L10 AlMn by PBE -> volume per atom 13.2 Å3/atom
Si4C3Ge in P3m1, no. 156, 3 GPa by rev-vdW-DF2 -> density of states within about 0.2 eV of the Fermi energy 0.228 states/eV per atom